1. Pb2SnTiO6 in Fm-3m, +2.25% biaxial strain in the (001) plane, other dimensions held: DFT (r2SCAN) calculated smallest direct gap 2.799 eV
2. gold aluminum sulfide (AuAlS2) in R3m: vdW-DF-C09 (remark: doubtful: it includes the strain energy of another functional's geometry) energy of formation -0.7 eV/atom
3. ordered In0.25Ga0.375Al0.375P in P3m1: PET-OMat-S (machine-learned potential) volume 22 Å³/atom
4. BaCdO2 in P4/mmm: hybrid DFT (HSE06) lowest optical phonon at the zone centre (negative if imaginary) -197.8 cm⁻¹
5. ordered In0.5Ga0.25Al0.25Sb0.5As0.5 in Cm: DFT (r2SCAN) volume 29 Å³/atom
6. L12 Fe3Ga, uniaxial [110] strain of -1%: DFT (r2SCAN) net moment 1.8 μB/atom
7. ScHI2 in R3m, +4.5% shear strain between [1-100] and [0001]: M11-L (remark: doubtful) mean electron mass 1.50 m_e
8. Ba2Fe2OSe2Cl2 in I4/mmm: DFT-LDA (remark: doubtful: it includes the strain energy of another functional's geometry) energy of formation -1.5 eV/atom
9. ordered Ga0.25Al0.75P0.75Sb0.25 in R3m: DFT (r2SCAN) energy of formation -0.5 eV/atom
10. intermetallic NpPt in Cmcm, biaxially strained by +3% in the (001) plane, cell otherwise fixed: hybrid DFT (HSE06) (remark: doubtful: the cell isn't fully relaxed) density of states within about 0.2 eV of the Fermi level 0.535 states/eV per atom, spin polarisation near the Fermi level 13.83 %, largest spin moment on one atom 3.847 μB, energy relative to the unstrained cell 23.59 meV/atom, mean in-plane stress, positive in tension 5.096 GPa
11. barium iridium oxide (Ba2IrO4) in I4/mmm, -1% equibiaxial strain in (001): MS-B86bl volume 15 Å³/atom
12. Mn3TeO6 in R-3: DFT (PBEsol) energy of formation -1.2 eV/atom
13. C9H9ClN2O2 in P-1, +1.6% equibiaxial strain in (001): DFT-LDA mean electron mass 2.69 m_e
14. Zr2Si in P-62m: rMS-RPBEl (remark: doubtful: it includes the strain energy of another functional's geometry) energy relative to the P4/nmm structure -65.78 meV/atom
15. C7H3F2As in P21/m: GW (G0W0@r2SCAN) calculated smallest direct gap 4.492 eV
16. NaHSe in P21/m: DFT (PBEsol) mean electron mass 0.26 m_e
17. In2CrTeO8 in Cmmm: PBEsol+DMFT largest lasting moment of a d shell in the paramagnet 2.049 μB, largest instantaneous moment of a d shell 2.376 μB
18. intermetallic Sr2Pd3CdBi4 in P-4m2: DFT (r2SCAN) density 8.997 g/cm³, mean distance to the nearest neighbour 2.946 Å, lattice constant a 4.776 Å, lattice constant c 11.67 Å, mean distance from the Cd site to its 4 nearest neighbours 2.908 Å
19. In4BP5 in I-4m2: hybrid DFT (HSE06) calculated band gap 1.0 eV
20. CuAl2PS2 in I-4m2: hybrid DFT (HSE06) density 3.058 g/cm³, mean distance to the nearest neighbour 2.306 Å, lattice constant a 3.777 Å, lattice constant c 16.18 Å, mean distance from the S site to its 4 nearest neighbours 2.310 Å
21. sodium strontium iron fluoride (NaSrFe2F7) in Imma: PBE+U largest spin moment on one atom 3.790 μB
22. ordered Hf0.5Zr0.5SiC2 in P3m1: hybrid DFT (HSE06) calculated band gap 1.5 eV
23. Ga2BAs2Sb in P3m1: DFT (r2SCAN) bulk modulus 76 GPa
24. ordered CdAl0.5In1.5Se4 in R-3m: DD-RSH-CAM calculated smallest direct gap 1.602 eV